{"compound": "WF6 on zinc-blende ZnS(110) covered by one H2S per top-layer Zn, one third dissociated to SH + H", "system": "coverage 0.82 per nm², intact", "method": "HSE06-D3//r2SCAN+rVV10", "remark": "not checked against measurements", "Ead (negative values indicate attraction to the surface) [eV]": -0.41}
{"compound": "(OH + H)/GaAs(110) at full coverage (one OH atop each surface Ga, one H atop each surface As)", "system": "band of the Si-O stretch of O bonded to Ga and Si (mixed with the Ga-O stretch of O bonded to Ga and Si; one mode per cell) at the reacting site after the step O-H* + SiMe3(NMe2) → O-SiMe3* + HNMe2, 1.4 nm² cell", "method": "r2SCAN+rVV10", "remark": "the product may have lower forms", "wave number (harmonic) [cm-1]": 956, "ν̃_harm with H replaced by ²H [cm-1]": 946}
{"compound": "bare amorphous Al2O3", "system": "one impact of a neutral 15 eV Ar atom, incident along the normal, aimed at a point 0.1 Å from the highest atom, which is O, on a line that passes 0.10 Å from O at the top and 1.49 Å from Al 0.5 Å below the top, slab at 0 K, depths below the host's highest atom, negative above it", "method": "r2SCAN molecular dynamics", "remark": "the total energy wasn't well conserved; one trajectory, not a mean; a learned potential made the glass", "net potential-energy increase ΔEp after 97.1 fs [eV]": 8.94, "net potential-energy increase ΔEp after 138.9 fs [eV]": 9.27, "net potential-energy increase ΔEp after 180.9 fs [eV]": 7.41, "net potential-energy increase ΔEp after 222.9 fs [eV]": 6.88, "net potential-energy increase ΔEp after 264.9 fs [eV]": 6.54, "net potential-energy increase ΔEp after 306.9 fs [eV]": 6.24}
{"compound": "CH3CCCCH2 adsorbed on Al/Rh-terminated RhAl(110) precovered with 4.9 AlCl per nm²", "system": "1.01 nm² cell", "method": "rev-vdW-DF2", "remark": "an adsorbed state may be short-lived", "nearest-neighbour C_ads–Rh_surf distance [angstrom]": 2.12, "nearest-neighbour C_ads–Al_surf distance [angstrom]": 2.06, "r_max(C–C), adsorbate-internal bonds [angstrom]": 1.51}
{"compound": "shorted capacitor of polar (Pca21) Hf0.5Zr0.5O2 (001) on Ti-ended TiN(111) and under W(110)", "system": "8 cation planes thick, ordered alloy, rock-salt TiN and bcc W strained to fit the film, abrupt single-domain model, polarization counted from cubic fluorite, polarized toward the top interface", "method": "LDA on r2SCAN+rVV10 geometries", "remark": "not checked against measurements", "out-of-plane electric field in the film (negative when opposite to the polarization) [MV/cm]": 4.9}
{"compound": "amorphous In-Zn oxide (In:Zn = 1:2)", "system": "O atom (bonded to 1 In and 3 Zn; 3.40 Å from the defect) at an O vacancy (charge +2; the missing O was bonded to 2 In and 2 Zn; nearest metals Zn at 2.2 Å, Zn at 2.7 Å, In at 2.8 Å, In at 3.0 Å and Zn at 3.1 Å)", "method": "LAK on r2SCAN geometries", "remark": "such values missed their lab check; a learned potential made the glass", "oxygen-17 quadrupolar coupling C_Q [MHz]": -2.82}
{"compound": "otherwise clean Si(001)-2×1, with its top layer of Ge", "system": "band of the antisymmetric Ge-Si stretch of SiH bonded to two Ge and Si (mixed with the motion of the slab's own bonds; one mode per cell) at the reacting site after the step SiH2* → SiH* + H* (bridging neighbouring atoms of two dimers in one row (Ge and Ge)), 2.4 nm² cell", "method": "r2SCAN+rVV10", "remark": "not checked against measurements; the product may have lower forms", "IR intensity per cell with the field normal to the surface [km/mol]": 0.0}
{"compound": "reaction MoH2Cp2* → MoH2(cyclo[CCHCHCHCH])(Cp)* + H* on Si-terminated tetragonal MoSi2(112) precovered with 3.6 N(CH3)2 per nm²", "system": "1.65 nm² cell", "method": "harmonic transition-state theory on optB88-vdW//rev-vdW-DF2", "remark": "the same calculation in rev-vdW-DF2 missed its lab check on clean surfaces' barriers; may be too fast, as any rise to the separated fragments isn't counted", "log10 of the rate constant of the forward reaction in s⁻¹ at 200 °C": -4.1, "log10 of the rate constant of the forward reaction in s⁻¹ at 300 °C": -1.4, "log10 of the rate constant of the forward reaction in s⁻¹ at 400 °C": 0.6, "log10(sr) at 300 °C, with sr the reactive sticking coefficient without blocking by the layer": -13.7}
{"compound": "interfacial diffusion of H at the Ir(111)/TaN(0001) coincidence interface with Ta-terminated WC-type TaN", "system": "matched at 16:13 surface cells, rotated by 13.9°, TaN strained by 2.7% and 2.7%", "method": "DFT (r2SCAN)", "remark": "this method missed its lab check; an idealized interface", "relative energy of substitutional H, referenced to the most stable H state there [eV]": 1.51, "energy of H in the interstitial position above its ground-state configuration there [eV]": 0.00}
{"compound": "NiAl3", "space_group": "Pnma", "system": "cementite-type structure, axes c < a < b, in tension along [100], other stresses relaxed", "method": "DFT (r2SCAN)", "transverse strain perpendicular to the loading direction and to [010] at 1% tensile strain [%]": -0.3, "transverse strain perpendicular to the loading direction and to [010] at 2.5% tensile strain [%]": -0.7, "transverse strain perpendicular to the loading direction and to [010] at 5% tensile strain [%]": -1.4, "transverse strain perpendicular to the loading direction and to [010] at 7.5% tensile strain [%]": -2.1, "transverse strain perpendicular to the loading direction and to [010] at 10% tensile strain [%]": -3.0, "transverse strain perpendicular to the loading direction and to [010] at 12.5% tensile strain [%]": -4.0}
{"compound": "adsorbed F atom on the W(110) surface", "system": "the most weakly bound atom of an adsorbed layer of 10.5 F atoms/nm² (6 per cell), with the others left on the surface, most stable site", "method": "rev-vdW-DF2", "vertical position of F above the clean surface's outermost atoms [angstrom]": 1.69, "closest fluorine–tungsten contact distance [angstrom]": 2.11, "d_F–F (F atom to closest F) [angstrom]": 2.56, "shortest distance from this fluorine atom to another fluorine atom of the layer [angstrom]": 2.56, "QTAIM charge of F [e]": -0.65}
{"compound": "Zr-doped Sr5Ti4O13 (Ruddlesden-Popper phase, 2 Ti replaced per 2 formula units)", "system": "lowest arrangement found, stress-free, space group Cc, the ideal Ruddlesden-Popper cell's axes a ≤ b, single domain at 0 K and fixed strain", "method": "DFT (LDA)", "remark": "the same calculation in r2SCAN+rVV10 missed its lab check; seems to include a switch that may be irreversible; the cell is polar, so this may be a frozen ferroelectric's response", "effective dielectric constant along the b axis over a ±1 MV/cm field range": 152, "induced dipole moment per unit volume along b at 1 MV/cm (dielectrically stiffer sense) [μC cm⁻²]": 10.12, "volumetric capacitive energy density at 1 MV cm⁻¹ along b, for the field sign giving the smaller induced polarization [J/cm³]": 4.47, "induced polarisation along the b axis at 1 MV/cm (softer polarity) [μC cm⁻²]": 16.70, "volumetric capacitive energy density at 1 MV cm⁻¹ along b, for the field sign giving the larger induced polarization [J/cm³]": 5.84}
{"compound": "inward migration of oxygen at the Si/Ti-terminated (210) surface of TiSi", "system": "axes b < c < a, 1.0 O atoms/nm², from its most stable site on the surface to that up to 2.15 Å deep", "method": "RPBE + harmonic transition-state theory on rescaled rev-vdW-DF2 geometries and vibrations", "remark": "not checked against measurements", "base-10 logarithm of the rate constant in s⁻¹ at 200 °C": -9.3, "base-10 logarithm of the rate constant in s⁻¹ at 300 °C": -5.5, "base-10 logarithm of the rate constant in s⁻¹ at 400 °C": -2.8}
{"compound": "reaction Rh(EtCp)(CO)2* → Rh(EtCp)(CO)* + CO* on Rh(111) precovered with 1.3 (EtCp) per nm²", "system": "1.57 nm² cell", "method": "RPBE//rev-vdW-DF2", "remark": "the clean surface's value is doubtful", "ΔETS relative to the clean surface (gas-phase reference for both) [eV]": 0.45}
{"compound": "Mo", "space_group": "Im-3m", "system": "ordered alloy with Ir on 1 of 16 Mo sites, neutral Mo15Ir cell of symmetry Pm-3m, in tension along [100], other stresses relaxed", "method": "DFT (r2SCAN)", "interatomic distance for the most elongated Mo–Mo neighbor pair under 0% tensile strain [angstrom]": 3.183, "interatomic distance for the most elongated Mo–Mo neighbor pair under 1% tensile strain [angstrom]": 3.217, "interatomic distance for the most elongated Mo–Mo neighbor pair under 2.5% tensile strain [angstrom]": 3.268, "interatomic distance for the most elongated Mo–Mo neighbor pair under 5% tensile strain [angstrom]": 3.353, "interatomic distance for the most elongated Mo–Mo neighbor pair under 7.5% tensile strain [angstrom]": 3.441, "interatomic distance for the most elongated Mo–Mo neighbor pair under 10% tensile strain [angstrom]": 3.534}
{"compound": "monoclinic ZrO2", "space_group": "P21/c", "system": "Ca on Zr's site, charge -1, spin 1/2, about C1 symmetry, nucleus: Zr with 7 O at 2.04 to 2.24 Å, 2.12 Å from the atom with the most spin", "method": "r2SCAN on HSE06 geometries", "remark": "this charge is never the stable one", "quadrupolar coupling constant of ⁹¹Zr [MHz]": -10.7, "Voronoi atomic spin population ρ [electrons]": -0.017}